Calculated properties

Task: estimate the GGA-PBEsol result for Se$_{Te}$ (q = 0) in a sheet of InGaSeTe (36-atom cell, from the pure elements).
Answer: formation energy -0.66 eV

Task: estimate the GGA-PBE result for a neutral Hg vacancy in HgSnCO (space group R3m) (64-atom cell) (remark: doubtful: the moment doesn't fit the electron count, so bands are partly filled on this k-mesh).
Answer: net spin moment of the cell 1.16 μB and largest spin moment on one atom 0.527 μB

Q: What does GGA-PBEsol give for Mg$_3$SeTe$_2$ (space group C2/m, monoclinic)?
A: The volume is 23.9 Å³ per atom.

Q: What does rVV10 give for a sheet of BN (space group P$\bar{6}$m2, hexagonal) (1 layer)?
A: The formation energy is -1.27 eV per atom.

Task: estimate the DFT-LDA result for a vanadium dopant on a titanium site in Hf$_3$ZrTi$_2$N$_6$ (space group P$\bar{1}$, triclinic) (1 in 4) (remark: doubtful).
Answer: net spin moment of the cell 0.842 μB

Task: estimate the DFT-LDA result for As substituting for O (site 3 of 3) in MgPb2O3 (space group P4mm) (16.7% As).
Answer: calculated gap between filled and empty levels 0.000 eV

Task: estimate the GGA-PBE result for the Al$_4$As$_3$Sb(010) surface (space group Cm, monoclinic) (10.4 Å film).
Answer: surface energy 0.62 J/m²

Task: estimate the r²SCAN result for Sc substituting for Ta (next to 6 Si, 2 Ta and 4 W) in Ta2WTiSi4 (space group Pmm2) (1 in 8).
Answer: density of states within about 0.4 eV of the Fermi level 0.427 states/eV per atom

Q: What does GGA-PBEsol give for B20 CoSi?
A: The volume is 10.6 Å³ per atom.

Task: estimate the r²SCAN result for HfSnSO$_3$ (space group Cm, monoclinic).
Answer: formation energy -2.28 eV per atom

Task: estimate the r²SCAN result for the LuNi$_2$B$_2$C(100) surface (space group I4/mmm, tetragonal) (3.4 Å film) (remark: doubtful: it includes the strain energy of another functional's geometry).
Answer: surface energy 2.41 J/m²

Task: estimate the GGA-PBE result for a (111) film of CoSi$_2$ (about 12 Å thick) (remark: doubtful).
Answer: height between the outermost atoms 10.52 Å